First-principles data

Calculations on IrPt3Si8 (space group No. 221) with r2SCAN+rVV10 yield a density of states within about 0.4 eV of the Fermi level of 0.132 states/eV per atom.

Calculations on Hf2Zr3MoN6 (space group P-62m) with TM yield a density of states within about 0.4 eV of the Fermi level of 0.370 states/eV per atom.